DFT results

Task: estimate the HSEsol result for Ba1 Ni1 P4 Pd1 [I4̄m2] (-1.5% [100] uniaxial strain, lateral dimensions fixed).
Answer: theoretical E_gap 0.00 eV

Task: estimate the AM05 result for NiAs-type NbS [P6₃/mmc].
Answer: elastic modulus C13 150.4 GPa, elastic modulus C33 389.4 GPa, elastic modulus C44 192.9 GPa, Poisson's ratio from the Hill-averaged bulk and shear moduli 0.269, longitudinal sound velocity v_l (polycrystalline) 7.187 km/s and transverse sound velocity v_t of the polycrystalline aggregate 4.040 km/s

Q: What does PET-OMat-S (machine-learned potential) give for Bi1 Cd2 O6 Sb1 [R3̄]?
A: The Hill-averaged shear modulus G_H is 54.30 GPa, the E_VRH is 141.5 GPa, the elastic modulus C11 is 227.9 GPa, the elastic modulus C12 is 108.8 GPa, the elastic modulus C13 is 75.00 GPa and the elastic modulus C33 is 145.2 GPa.

Q: What does B3LYP give for Sn2ZrO4 [P42/mbc]?
A: The elastic modulus C33 is 171.2 GPa, the elastic modulus C44 is 26.79 GPa and the Poisson's ratio from the Hill-averaged bulk and shear moduli is 0.317.